Simulation summary

ScAlN2 (R3m), on the lattice of GaAlN2 by PBEsol → lowest Γ-point phonon frequency excluding acoustic modes (imaginary reported as negative) 139.3 cm^-1
HgCd3S2Te2 (P3m1) by PET-OMat-S (machine-learned potential) → C44 11.89 GPa